Computed values

Calculations on a surface Hf atom (bonded to 6 O, and to C of the adsorbate; 1.4 Å below the adsorbate-free surface's top heavy atom) beside intact adsorbed acetylacetone (enol) on pristine (-111) facet of m-HfO$_2$ (coverage 0.76 per nm²) with r2SCAN on r2SCAN+rVV10 geometries (remark: at best metastable, as a reacted form is lower) yield a Bader charge of Hf (ground state) of 2.60 e and a Bader charge of Hf (with the core hole, counting its charge) of 2.69 e.